compound & space group & case & method & work function [eV] \\
\hline
InTe & Fm-3m & (001) surface, 9.4 Å film & PW91 & 4.47 \\
TaWC & P3m1 & (11-20) surface, 7.7 Å film & DFT-PBEsol & 4.02 \\
Pt$_{3}$S$_{2}$Se$_{4}$(010) surface & C2/m, monoclinic & film thickness 3.7 Å & DFT-PBE & 4.98 \\
Hf$_{2}$N$_{2}$Se(10$\bar{1}$1) surface & P$\bar{3}$m1, trigonal & film thickness 8.4 Å & DFT-r2SCAN & 3.25 \\